Simulation summary

## orthorhombic Zr2SeS3 [No. 31]
r2SCAN+rVV10 results
bulk modulus K: 36 GPa